First-principles data

Formula	System	Functional	Remark	Result
Σ79 (11 1 6)[11-2] symmetric tilt grain boundary in bcc Mo	-	PBEsol + Landauer transport	the same calculation in r2SCAN missed its lab check	resistance–area product (RA) 0.825 fΩ m²; average probability of electron reflection 50.6 %; conductance per area from the Landauer formula 0.6136 ×10¹⁵ S/m²
one nickel atom incorporated on the silicon sublattice of ScSi at 2.1 Å below the scandium-terminated (010) face	axes c < a < b	rev-vdW-DF2	this method missed its lab check on pure metals	formation energy of substitutional Ni with respect to elemental solid Si and ferromagnetic bulk Ni 0.64 eV